Computed values

When InLuCs2Br6 (space group P21/c) is calculated with HSE06, the calculated smallest valence-to-conduction band separation at the same k-point is 3.88 eV.

When SrNaN (space group P-62m) is calculated with r2SCAN, the calculated smallest valence-to-conduction band separation at the same k-point is 1.23 eV.